Computed values

α-quartz SiO2(0001) with a geminal silanol density of 9.7 nm⁻², band of the symmetric Hf-Cl stretch of Cl bonded to Hf (one mode per cell) at the reacting site after the step O-H* + HfCl4 → O-HfCl3* + HCl, cell area 1.4 nm² / rev-vdW-DF2 (remark: the product may have lower forms) / average length of the bonds undergoing the stretching vibration 2.364 angstrom